DFT results

formula	symmetry	case	theory	result
ordered Mg0.25Zn0.75Te	-	thin film exposing the (11-20) face, ~11 Å thick, outermost Te replaced by Se	optB88-vdW	theoretical band gap 2.2 eV
lanthanum diselenide	P21/c	-	PBEsol	average volume per atom 25 Å^3/atom